With r²SCAN with semicore states, we obtain for a Zn atom (bonded to 4 O at 1.87 to 2.07 Å) in amorphous oxide of In and Zn in the atomic ratio 1:3 (melt-quench model no. 4, without defects) (remark: such values missed their lab check; a learned potential made the glass) a ⁶⁷Zn quadrupole coupling C_Q (eQV_zz/h) of -21.7 MHz. Calculations on the Ni(CO)2(PH3)⁻ + CO channel of dissociative attachment to Ni(CO)3(PH3) in the gas phase with B2GP-PLYP-D3(BJ)//ωB97X-D3(BJ) (remark: not checked against measurements; the double hybrid and the other functionals disagree; spin-contaminated) yield a thermodynamic threshold (T = 0 K) of 1.41 eV. Calculations on the gas-phase dissociative ionization e⁻ + Sc(MeCp) → Sc⁺ + MeCp + 2 e⁻ with PBE0-D3(BJ)//ωB97X-D3(BJ) (remark: not checked against measurements) yield a thermodynamic threshold (T = 0 K) of 10.00 eV. With r²SCAN ΔSCF on r²SCAN+rVV10 geometries, we obtain for a C atom (in C3H7AlO; bonded to H, O and 2 C) of the adsorbed product of the step O-H* + O-AlMe(OiPr)* → (O)2Al(OiPr)* + CH4 (earlier: AlMe2(OiPr) monomer binds at O-H and loses Me as CH4) on hydroxylated α-Al2O3(0001), with 15.3 bridging OH per nm² (coverage 0.73 per nm²) (remark: its lab check passed, but had no case like this; the product may have lower forms) a C 1s core-level binding energy (CLBE, from the surface's pre-adsorption vacuum level, aligned to one measured peak) of 290.74 eV. Calculations on the reaction CBr4(g) → CBr3* + Br* (dissociative adsorption; CBr3 goes to the P atom and Br to the In atom) at two top atoms that surface each other across a trough (bare In and bare P) on clean InP(110) surface (slab model with a 1.47 nm² lateral cell) with r²SCAN+rVV10 (remark: not checked against measurements; other bonds change too) yield a reaction energy from separated reactants to product of -2.12 eV. Calculations on the reaction Si3H8(g) + H* → SiH3* + Si2H6(g) (exchange with a surface group; the molecule's Si atom gives one of its own H atoms to the leaving group, and takes the surface's) at a surface Ge atom next to Ge on H-covered Si(001)-2×1 (2.36 nm² cell) with transition-state theory on rev-vdW-DF2//r²SCAN+rVV10 (remark: not checked against measurements) yield a lg(k/s⁻¹), adsorbed state → TS, at 800 °C of 5.2 and a lg(k/s⁻¹), adsorbed state → TS, at 1000 °C of 6.4. With r2SCAN, we obtain for vacancy-assisted diffusion of substitutional Ti on Ir sites in face-centered cubic iridium (path: the lowest for long-range travel) an activation energy for migration of 2.66 eV. Calculations on the formation of EtCp_ads and H_ads from EtCpH_ads on the Rh(111) slab (EtCpH: 1-ethylcyclopentadiene) with harmonic transition-state theory on rev-vdW-DF2 (remark: this method missed its lab check on barriers) yield a 200 °C forward rate constant, log10(k/s⁻¹) of 11.1, a 300 °C forward rate constant, log10(k/s⁻¹) of 11.5, a 400 °C forward rate constant, log10(k/s⁻¹) of 11.8, a 300 °C reverse rate constant per site at unit coverages, log10(k/s⁻¹) of 5.0 and a log10 of the reactive uptake coefficient per gas-surface collision at T = 300 °C of 0.0. Calculations on gaseous Mn(OH)2 (name: dihydroxomanganese) with ωB97M-V//ωB97X-D3(BJ) yield an energy change of the cation on relaxation from the neutral geometry of -0.73 eV and a change in anion energy upon geometry optimization from the neutral structure of -0.13 eV. Calculations on an In atom (bonded to 5 O; 2.49 Å from the defect) at an O vacancy holding two H (charge 0; as two H on metals; the missing O was bonded to 1 Ga and 3 Zn; nearest metals Zn at 1.7 Å, Zn at 1.9 Å, Zn at 2.5 Å, Ga at 3.1 Å and In at 3.4 Å) in InGaZnO4 with an amorphous structure with r2SCAN (remark: not checked against measurements; a learned potential made the glass; with the core hole its sign may differ) yield an In 1s BE shift (initial state only) vs. mean In BE of the defect-free film of 0.33 eV and an initial-state chemical shift of the In 1s XPS binding energy from the same atom's defect-free value of 0.01 eV. With rev-vdW-DF2, we obtain for the band of the O-H stretch of OH bonded to two In (one mode per cell) at the reacting site before the step O-H* + MoO2Cl2 → O-MoO2Cl* + HCl on hydroxylated bixbyite-type In2O3(111) (3.4 bridging OH nm⁻²) (computational cell 1.8 nm² in area) a mean bond distance of the stretching bonds of 0.973 Å. Calculations on the reaction O-H* + O-Hf(MeCp)2(OMe)* → (O)2Hf(MeCp)2* + MeOH (later ligand exchange; following O-H* + Hf(MeCp)2Me(OMe) → O-Hf(MeCp)2(OMe)* + CH4; the grafted Hf is bonded to one O of the surface) on hydroxylated monoclinic HfO2(-111) surface with terminal and bridging OH densities of 2.3 and 2.3 nm⁻², respectively (slab model with a 1.31 nm² lateral cell) with rev-vdW-DF2//r²SCAN+rVV10 (remark: not checked against measurements) yield a reaction energy to infinitely separated products (best site among those sampled) of 1.50 eV. Calculations on In solute atom in the [001]-tilt Σ5 (210) symmetric grain boundary of bcc Mo (replacing Mo at the most open boundary site, coverage of one solute atom per 0.89 nm²) with r2SCAN (remark: this method missed its lab check) yield an impurity segregation energy with respect to the substitutional position in bulk Mo (negative = attractive) of -1.12 eV. With transition-state theory with Eckart tunneling on ωB97M-V//ωB97X-D3(BJ), we obtain for the gas-phase formation of ReHF5 and SiH3SiH2F from ReF6 and Si2H6 via ligand exchange (remark: not checked against measurements; strong spin-orbit coupling is left out) a log10 of the bimolecular rate constant in cm³/(molecule·s) at 100 °C (high-pressure limit) of -25.0, a log10 of the bimolecular rate constant in cm³/(molecule·s) at 200 °C (high-pressure limit) of -22.7, a log10 of the bimolecular rate constant in cm³/(molecule·s) at 300 °C (high-pressure limit) of -21.2 and a log10 of the bimolecular rate constant in cm³/(molecule·s) at 400 °C (high-pressure limit) of -20.1. With HSE06, we obtain for an O vacancy with added NH near the interface of amorphous HfO2 on amorphous In3GaZn2O8 (0.5 Å into the amorphous In3GaZn2O8 from interface 1) (remark: one site in one model; a metastable level; the glass itself may hold the carrier; the passivant doesn't stay bonded at the defect; this method missed its lab check) a thermodynamic charge-state transition energy (+1/0) measured from the valence band top of amorphous In3GaZn2O8 of 0.38 eV. Calculations on the gas-phase EI fragmentation pathway HfCl4(NH3) + e⁻ → HfCl3(NH3) + Cl⁺ + 2e⁻ with ωB97M-V//ωB97X-D3(BJ) (remark: not checked against measurements) yield a thermodynamic threshold (T = 0 K) of 18.17 eV.